First-principles data

crystal & space group & functional & remark & net magnetization [μB per atom] \\
\hline
Rb$_2$PtAs$_2$ & No. 62 & DFT (r2SCAN) & - & 0.00 \\
CuCr$_2$O$_7$ & No. 15 & r2SCAN+U & the magnetic order is undecided & 0.00 \\
LiF·H2O & P2 & r2SCAN+rVV10 & - & 0.00 \\
La$_2$Pd$_2$Cu$_{15}$ & No. 12 & DFT (r2SCAN) & - & 0.00 \\
CeFeSi & No. 129 & DFT (r2SCAN) & - & 0.00 \\
KBe$_4$AsSe$_3$ & No. 38 & rev-vdW-DF2 & - & 0.00 \\
Ba₂AsBr & No. 166 & DFT (PBE) & - & 0.00 \\
Tm2Ir3PtB4 & C2 & DFT (PBE) & 4f moments left out & 0.00 \\
Cs4CuCl5 & P-4m2 & r2SCAN+rVV10 & - & 0.00 \\
BaSrFe$_2$O$_4$ & No. 121 & r2SCAN+U+rVV10 & - & 0.00 \\
SrCdSbH & No. 129 & DFT (r2SCAN) & - & 0.00 \\
BaAl$_2$Si$_2$ & No. 62 & r2SCAN+D3 & - & 0.00 \\